DFT results

r2SCAN with HSE06 band edges run on delafossite CuAlO2 in R-3m, interstitial Cu, in the growth that favours it most finished: formation energy in the +1 charge state with the Fermi level at the valence band maximum = 1.89 eV